Simulation summary

r2SCAN (VASP, relaxed) predicts that the B-on-Si defect in atomic layer 5 (site 1, next to 4 Si atoms) of the Si/amorphous Ti₀.₅₀Si₀.₅₀ junction, sample 5 has an E_seg relative to the bulk of -0.58 eV, an n-SBH change of 0.863 eV and a dopant-induced volume change of -11.2 Å^3.
HSE06+SOC predicts that As for Si in the film (site 8, with 6 Ti and 2 Si as neighbours) at a contact of amorphous Ti0.62Si0.38 on Si, sample 1 has an E_seg relative to the bulk of -0.77 eV and an n-SBH change of -0.064 eV.